First-principles data

[HSE] Sr5TeS3Se [Cm, No. 8] (remark: doubtful: it includes the strain energy of another functional's geometry): alloy formation enthalpy from the C2/m parent compounds Sr5S4Se and Sr5Te4Se = 27.09 meV per atom